Formula; Symmetry; Method; Result
CdZr5; Cmmm, no. 65; PET-OMat-S (machine-learned potential); "shear modulus (Hill average) 29.32 GPa; Young's modulus (Hill average) 78.48 GPa; Poisson's ratio (Hill average) 0.338; longitudinal speed of sound in a polycrystal 4.157 km/s; transverse speed of sound in a polycrystal 2.056 km/s; elastic Debye temperature 242.7 K"
OScTi; P4/nmm, no. 129; SevenNet-0 (machine-learned potential); "shear modulus (Hill average) 35.57 GPa; Young's modulus (Hill average) 100.9 GPa; elastic constant C11 247.7 GPa; elastic constant C12 196.1 GPa; elastic constant C13 182.8 GPa; elastic constant C33 232.5 GPa"
Ge4Hf3TiZr4; I-42m, no. 121; PET-MAD-S 1.6 (machine-learned potential); "shear modulus (Hill average) 36.59 GPa; Young's modulus (Hill average) 98.67 GPa; elastic constant C11 190.2 GPa; elastic constant C12 44.03 GPa; elastic constant C13 72.89 GPa; elastic constant C33 227.0 GPa"
MoNb2Zn; P4/mmm, no. 123; PET-OMat-S (machine-learned potential); "shear modulus (Hill average) 59.09 GPa; Young's modulus (Hill average) 158.2 GPa; elastic constant C11 263.8 GPa; elastic constant C12 126.4 GPa; elastic constant C13 120.0 GPa; elastic constant C33 217.4 GPa"
PdV8; I4/mmm, no. 139; MACE-MPA-0 (machine-learned potential); "shear modulus (Hill average) 50.54 GPa; Young's modulus (Hill average) 139.1 GPa; elastic constant C11 278.8 GPa; elastic constant C12 146.1 GPa; elastic constant C13 143.8 GPa; elastic constant C33 261.6 GPa"
Ni5V; Cmmm, no. 65; PET-OMat-S (machine-learned potential); "shear modulus (Hill average) 94.77 GPa; Young's modulus (Hill average) 245.7 GPa; Poisson's ratio (Hill average) 0.296; longitudinal speed of sound in a polycrystal 6.152 km/s; transverse speed of sound in a polycrystal 3.310 km/s; elastic Debye temperature 494.4 K"
Na2MnSnCl6; R3; PET-OMat-S (machine-learned potential); "shear modulus (Hill average) 9.87 GPa; Young's modulus (Hill average) 26.42 GPa; elastic constant C11 40.85 GPa; elastic constant C12 20.74 GPa; elastic constant C13 21.23 GPa; elastic constant C33 37.41 GPa"
In2Ir; Fm-3m, no. 225; PET-OMAD-S (machine-learned potential); "shear modulus (Hill average) 30.79 GPa; Young's modulus (Hill average) 84.57 GPa; elastic constant C11 153.1 GPa; elastic constant C12 90.06 GPa; elastic constant C44 30.33 GPa; Poisson's ratio (Hill average) 0.373"